Computed values

adsorbate-free Mo(110), band of the symmetric Mo-C stretch of C bonded to three Mo and O (one mode per cell) at the reacting site after the step W(CO)6 → W(CO)5* + CO*, supercell cross-section 1.1 nm²; DFT-PBEsol (remark: not checked against measurements; the product may have lower forms); infrared intensity per cell for polarization perpendicular to the surface 0.0 km/mol
α-quartz SiO2(10-10) (7.6 vicinal silanols nm⁻²), band of the rock of CH3 bonded to Si (mixed with the antisymmetric Si-C stretch of CH3 bonded to Si; motion of the slab's own bonds; the 3rd highest in wavenumber of 3 such; 2 modes per cell) at the reacting site after the step O-H* + SiMe3(NMe2) → O-SiMe3* + HNMe2, supercell cross-section 1.3 nm²; r²SCAN+rVV10 (remark: not checked against measurements; the product may have lower forms; less sure, as it couples to atoms that were held); infrared intensity per cell for polarization perpendicular to the surface 1.6 km/mol
β-Si3N4(0001) surface terminated with 6.0 NH2 and 6.0 NH per nm², band of the bend of NH bonded to Hf and Si (one mode per cell) at the reacting site after the step N-Hf(NH2)(NEtMe)2* + NH3 → N-Hf(NH2)2(NEtMe)* + HNEtMe (earlier: Hf(NEtMe)4 binds at N-H and loses NEtMe as HNEtMe, then NH3 replaces the grafted group's NEtMe with NH2, releasing HNEtMe), supercell cross-section 1.5 nm²; rev-vdW-DF2 (remark: not checked against measurements; the product may have lower forms); infrared intensity per cell for polarization perpendicular to the surface 84 km/mol
bare Si(001)-2×1, band of the torsion of BH2 bonded to Si (one mode per cell) at the reacting site after the step BH3(g) → BH2* + H* (at the two atoms of one dimer (bare Si and bare Si)), supercell cross-section 2.4 nm²; r²SCAN+rVV10 (remark: not checked against measurements; the product may have lower forms); infrared intensity per cell for polarization perpendicular to the surface 0.0 km/mol
a-InGaZnO4 with 6.9 surface OH sites per nm², band of the Ga-O stretch of O bonded to two Ga and In (mixed with the In-O stretch of O bonded to two Ga and In; one mode per cell) at the reacting site after the step O-GaMe2* + H2O → O-GaMe(OH)* + CH4 (earlier: GaMe3 binds at O-H and loses Me as CH4), supercell cross-section 1.2 nm²; DFT-PBEsol (remark: not checked against measurements; one small patch, and a learned potential made the glass; the product may have lower forms; rough, from few k-points); IR intensity per cell summed over both in-plane directions 740 km/mol
adsorbate-free Ru(0001), band of the Ti-N stretch of N bonded to two C and Ti (one mode per cell) at the reacting site after the step Ti(NMe2)4 → Ti(NMe2)3* + NMe2*, supercell cross-section 1.0 nm²; r²SCAN+rVV10 (remark: not checked against measurements; the product may have lower forms); infrared intensity per cell for polarization perpendicular to the surface 13 km/mol
bare Rh(111), band of the antisymmetric deformation of CH3 bonded to Al and Rh (one mode per cell) at the reacting site after the step AlMe3 → AlMe2* + Me*, 1.0 nm² cell; rev-vdW-DF2 (remark: not checked against measurements; the product may have lower forms); infrared intensity per cell for polarization perpendicular to the surface 0.0 km/mol